Computed values

* Ir(c-CCH2CH2CHCHCH2CH2CH)* → Ir* + c-CCH2CH2CHCHCH2CH2CH* on Ir(100): r2SCAN+rVV10//rev-vdW-DF2 (remark: this method puts whole depositions too far uphill) reaction energy at infinite separation of the adsorbed species 0.46 eV
* monoclinic arsenic triselenide (P21/c), Bi incorporated on the Se sublattice, on the 4e site with 2 As neighbours at a mean 2.45 Å: G₀W₀@r2SCAN + r2SCAN+rVV10 relaxation energies (remark: spin-orbit coupling matters here, and is left out; a charge may not be stable; not converged with the cell's size; not checked against measurements) (3+/2+) triple donor level above the valence band 0.04 eV, (2+/+) double donor level above the valence band -0.01 eV